Computed values

Pnma SnS(100) on Fd-3m C(111)
functional: r2SCAN+rVV10 with HSE06 band edges
valence band offset Ev(film) − Ev(substrate): 0.955 eV
conduction band offset Ec(film) − Ec(substrate): -3.12 eV

hexagonal BeO (10-10)/cubic CsF (100) heterostructure
functional: r2SCAN+rVV10 with HSE06 band edges
valence band offset Ev(film) − Ev(substrate): 1.23 eV
conduction band offset Ec(film) − Ec(substrate): 3.47 eV

TiO2 (101) (I41/amd)/orthorhombic SrCO3 (001) heterostructure
functional: r2SCAN+rVV10 with HSE06 band edges
valence band offset Ev(film) − Ev(substrate): -0.757 eV
conduction band offset Ec(film) − Ec(substrate): -3.57 eV

tetragonal BaHI (001)/cubic GaN (110) heterostructure
functional: r2SCAN+rVV10 with HSE06 band edges
valence band offset Ev(film) − Ev(substrate): -0.0135 eV
conduction band offset Ec(film) − Ec(substrate): 0.475 eV

TiO2 (112) (I41/amd)/cubic SrTiO3 (100) heterostructure
functional: r2SCAN+rVV10 with HSE06 band edges
valence band offset Ev(film) − Ev(substrate): -0.332 eV
conduction band offset Ec(film) − Ec(substrate): -0.0753 eV
experimental value: the interface of SrTiO3 with TiO2 (anatase): valence band offset 0.2 eV (TiO2's edge is the higher)

rhombohedral LaAlO3 (0001)/rhombohedral LiRhO2 (0001) heterostructure
functional: r2SCAN+rVV10 with HSE06 band edges
valence band offset Ev(film) − Ev(substrate): -1.73 eV
conduction band offset Ec(film) − Ec(substrate): 0.130 eV

SiO2 (101) (P43212)/cubic SiGe (110) heterostructure
functional: r2SCAN+rVV10 with HSE06 band edges
valence band offset Ev(film) − Ev(substrate): -4.20 eV
conduction band offset Ec(film) − Ec(substrate): 2.38 eV

γ-AgI (110)/monoclinic Ag2SiS3 (001) heterostructure, fit 2
functional: r2SCAN+rVV10 with HSE06 band edges
valence band offset Ev(film) − Ev(substrate): 0.261 eV
conduction band offset Ec(film) − Ec(substrate): 0.0291 eV

F-43m ZnTe(110) on Imma Zn2SnO4(010) [spinel (110)]
functional: r2SCAN+rVV10 with HSE06 band edges
valence band offset Ev(film) − Ev(substrate): 2.27 eV
conduction band offset Ec(film) − Ec(substrate): 1.49 eV

tetragonal PrOI (001)/orthorhombic CsPbBr3 (010) heterostructure
functional: r2SCAN+rVV10 with HSE06 band edges
remark: 4f levels left out
valence band offset Ev(film) − Ev(substrate): -1.31 eV
conduction band offset Ec(film) − Ec(substrate): 1.34 eV

Fm-3m CaF2(111) on P-6m2 GaSe(0001)
functional: r2SCAN+rVV10 with HSE06 band edges
valence band offset Ev(film) − Ev(substrate): -4.03 eV
conduction band offset Ec(film) − Ec(substrate): 3.68 eV

hexagonal BeO (10-10)/antifluorite Mg2Si (111) heterostructure
functional: r2SCAN+rVV10 with HSE06 band edges
valence band offset Ev(film) − Ev(substrate): -5.38 eV
conduction band offset Ec(film) − Ec(substrate): 3.68 eV

orthorhombic CaCl2 (100)/orthorhombic YF3 (010) heterostructure
functional: r2SCAN+rVV10 with HSE06 band edges
valence band offset Ev(film) − Ev(substrate): 2.61 eV
conduction band offset Ec(film) − Ec(substrate): -0.656 eV

orthorhombic perovskite NaMgF3 (010)/α-SeO2 (100) heterostructure
functional: r2SCAN+rVV10 with HSE06 band edges
valence band offset Ev(film) − Ev(substrate): -0.597 eV
conduction band offset Ec(film) − Ec(substrate): 3.99 eV

cubic CaO (100)/rock-salt LiF (100) heterostructure
functional: r2SCAN+rVV10 with HSE06 band edges
valence band offset Ev(film) − Ev(substrate): 3.18 eV
conduction band offset Ec(film) − Ec(substrate): -3.36 eV

Fm-3m LiF(100) on P3121 BaZnO2(10-10)
functional: r2SCAN+rVV10 with HSE06 band edges
valence band offset Ev(film) − Ev(substrate): -3.54 eV
conduction band offset Ec(film) − Ec(substrate): 4.33 eV

α-BiTaO4 (010)/cubic ZnAl2O4 (111) heterostructure
functional: r2SCAN+rVV10 with HSE06 band edges
valence band offset Ev(film) − Ev(substrate): 0.343 eV
conduction band offset Ec(film) − Ec(substrate): -1.48 eV

cubic InAs (110)/pyrochlore La2Zr2O7 (110) heterostructure
functional: r2SCAN+rVV10 with HSE06 band edges
valence band offset Ev(film) − Ev(substrate): 2.64 eV
conduction band offset Ec(film) − Ec(substrate): -2.61 eV

cubic Na2S (111)/trigonal CaMg2Sb2 (0001) heterostructure
functional: r2SCAN+rVV10 with HSE06 band edges
valence band offset Ev(film) − Ev(substrate): -2.64 eV
conduction band offset Ec(film) − Ec(substrate): -0.228 eV

orthorhombic Cs2P3 (001)/hexagonal MoTe2 (0001) heterostructure
functional: r2SCAN+rVV10 with HSE06 band edges
valence band offset Ev(film) − Ev(substrate): 0.840 eV
conduction band offset Ec(film) − Ec(substrate): 1.02 eV

P-3m1 CaI2(0001) on P-3m1 BaMg2P2(0001), fit 2
functional: r2SCAN+rVV10 with HSE06 band edges
valence band offset Ev(film) − Ev(substrate): -2.69 eV
conduction band offset Ec(film) − Ec(substrate): -0.164 eV

monoclinic ZnWO4 (010)/ε-ZnO2H2 (001) heterostructure
functional: r2SCAN+rVV10 with HSE06 band edges
valence band offset Ev(film) − Ev(substrate): -0.170 eV
conduction band offset Ec(film) − Ec(substrate): -0.745 eV

cubic SrTiO3 (100)/tetragonal Ba3TiS5 (001) heterostructure
functional: r2SCAN+rVV10 with HSE06 band edges
valence band offset Ev(film) − Ev(substrate): -2.70 eV
conduction band offset Ec(film) − Ec(substrate): -1.56 eV

cubic Y2O3 (110)/tetragonal HfO2 (100) heterostructure
functional: r2SCAN+rVV10 with HSE06 band edges
valence band offset Ev(film) − Ev(substrate): -0.225 eV
conduction band offset Ec(film) − Ec(substrate): -0.851 eV